ordered AgGe2As2.5P0.5 (space group #1) was studied in PBEsol, where its ΔE_mix vs. Cc AgGe2P3 and Cc AgGe2As3 equals 3.031 meV atom⁻¹.